reaction Ni(CH<sub>2</sub>CHCH<sub>2</sub>)* + H* → Ni* + CH<sub>3</sub>CHCH<sub>2</sub>* on Ni(111) by harmonic transition-state theory on r2SCAN+rVV10//rev-vdW-DF2 (remark: the same calculation in rev-vdW-DF2 missed its lab check on barriers; the saddle is only one stage's, and another may be higher; DFT didn't follow the whole path) → log10 of the forward reaction rate per site in s⁻¹ at unit coverages and 200 °C 5.0, log10 of the forward reaction rate per site in s⁻¹ at unit coverages and 300 °C 6.3, log10 of the forward reaction rate per site in s⁻¹ at unit coverages and 400 °C 7.2, lg(k<sub>rev</sub>/s⁻¹) at 300 °C, site-normalised, unit coverages 9.6
the reaction MoCl4* → MoCl3* + Cl* on Si-terminated Mo3Si(110) precovered with 7.4 Cl per nm², 1.35 nm² cell by RPBE//rev-vdW-DF2 (remark: the layer rearranges into a higher form than its reference, and a lower one may exist) → transition-state destabilization relative to the clean surface, both energies referenced to the gas (positive = less stable) 3.79 eV
α-Al<sub>2</sub>O<sub>3</sub> (#167), carbon–hydrogen defect pair (C<sub>O</sub>–H<sub>i</sub>), net magnetization 0 μB (q = +3), 1 μB (q = +2), metastable geometry for q = +2 by HISS + one-dimensional multiphonon theory with HSE06 coupling (remark: it has rearranged away from the named sites; one charge is never the lowest (negative U); the carrier changes its orbital on the way; one vibration describes it poorly; from an extrapolated curve; such values missed their lab check badly, and real capture can be far faster) → direct non-radiative multiphonon capture cross-section for electrons at room temperature, defect initially in charge state +3 1.7e-14 cm²
cubic diamond (C), tin–vacancy pair (SnC–VC), minimum-energy configuration at every charge state by DFT (r2SCAN) → (-/2-) double acceptor level above the valence band 2.71 eV, pressure coefficient of ε(-1/-2) − E<sub>V</sub> 4 meV/GPa, rate of change with pressure of E<sub>C</sub> − E<sub>T</sub> for the (-1/-2) level 1 meV/GPa
zinc blende GaP (#216), oxygen–vacancy defect pair (OP–VGa), charge -1, spin 1/2, about C1 symmetry, nucleus: Ga with 4 P at 2.36 to 2.41 Å, 5.58 Å from the atom with the most spin by hybrid DFT (HSE06) (remark: the isotropic part lacks core polarization) → smallest-magnitude principal value of the ⁶⁹Ga hyperfine tensor 31.4 MHz, intermediate-magnitude principal value of the ⁶⁹Ga hyperfine tensor 34.0 MHz, ⁶⁹Ga A-tensor eigenvalue of largest magnitude 60.3 MHz
I-terminated Si(100)-(2×1) (one I per dimer atom), etch step (*Si)2(*SiI)SiI + HF(g) → (*Si)2SiIF + *SiHI (HF breaking the Si-Si dimer bond), simulation box with 1.18 nm² in-plane area by HSE06-D3(BJ)//r2SCAN+rVV10 with a ωB97M-V cluster correction (remark: r2SCAN+rVV10 missed its lab check on barriers; a higher saddle may lie on the way; a lower path may exist; includes the strain of a crowded layer) → intrinsic activation barrier (referenced to the adsorbed reactants) 2.58 eV, transition-state energy relative to the separated reactants 2.37 eV, reverse activation energy 2.23 eV
m-HfO<sub>2</sub>(001)/a-SiO<sub>2</sub> heterostructure, O atom (bonded to 3 Hf at 2.02 to 2.09 Å; 2.5 Å from the defect's centre; 3.3 Å into the monoclinic HfO2 from the interface) at an O vacancy (charge -1; spin moment 1 μB; 2.5 Å into the monoclinic HfO2 from the interface) in a stack by PBEsol ΔSCF on HSE06 geometries (remark: atoms' shifts narrowly missed their lab check; one small model of the interface; the mean of any spin-split line) → O 1s binding energy shift with respect to the same atom without the defect -0.27 eV
IrCp(CO)2 adsorbed on Ir(111) precovered with 1.2 (Cp) per nm², slab area 1.61 × 10⁻¹⁴ cm² per cell by rev-vdW-DF2 (remark: this method missed its lab check on clean surfaces; an adsorbate's ring lies on the surface, and has nearly left its metal) → adsorbate binding energy (negative = attractive) -3.34 eV, change in adsorption energy relative to the clean surface (positive = weaker binding) 0.22 eV
NiSi<sub>2</sub> (#225), beryllium at the nickel position (BeNi) by PBEsol on r2SCAN geometries (remark: not checked against measurements) → dissolution energy of Be with elemental bulk Be and Ni as reference states 2.17 eV
TiAlN<sub>2</sub> (#141), iron at the nitrogen position (FeN), ordered alloy by RPBE on r2SCAN geometries (remark: not checked against measurements) → solution energy of Fe relative to bulk Fe and N<sub>2</sub> 7.11 eV
Si3N4 on Si(001), N atom (bonded to 1 H at 1.02 Å and 2 Si at 1.71 to 1.76 Å; 3.2 Å from the defect's centre; 0.2 Å into the amorphous Si3N4 from the interface) at interstitial H (charge +1; 0.9 Å into the amorphous Si3N4 from the interface) in a stack by PBEsol ΔSCF on HSE06 geometries (remark: atoms' shifts narrowly missed their lab check; one small model of the interface; a bond of the stack has broken) → core-level shift (CLS) of N 1s from its mean binding energy inside the pristine (defect-free) amorphous Si<sub>3</sub>N<sub>4</sub> 0.14 eV, N 1s core-level shift in the initial-state approximation, relative to the average for atoms inside the amorphous Si<sub>3</sub>N<sub>4</sub> in the absence of the defect 0.36 eV, core-hole relaxation contribution to the N 1s chemical shift vs. the defect-free a-Si<sub>3</sub>N<sub>4</sub> interior average -0.22 eV
reaction Cu(P(CH3)3)(Cp)* → Cu(P(CH3)3)* + (Cp)* on Al/Cu-terminated θ-CuAl2(101) by harmonic transition-state theory on r2SCAN+rVV10//rev-vdW-DF2 (remark: the same calculation in rev-vdW-DF2 missed its lab check on barriers; a bond is so stretched that an adsorbate may be little more than its pieces; the saddle has no imaginary mode on a rigid slab) → log10 k<sub>fwd</sub> (s⁻¹) at 200 °C 12.0, log10 k<sub>fwd</sub> (s⁻¹) at 300 °C 12.1, log10 k<sub>fwd</sub> (s⁻¹) at 400 °C 12.2